{"formula": "cubic ScS(100) contact on tetragonal Mg2NF(001)", "xc": "r2SCAN+rVV10 with HSE06 band edges", "remark": "this method failed a lab check: a barrier's change between two metals on one substrate", "electron injection barrier [eV]": 0.96, "hole injection barrier [eV]": 2.71}
{"formula": "amorphous Lu2O3 on InP", "xc": "r2SCAN with hybrid band edges", "remark": "a learned potential made the glass; this method failed its lab check", "conduction band offset (CBO, barrier for electrons) [eV]": 2.25, "valence band offset (VBO, barrier for holes) [eV]": 1.915}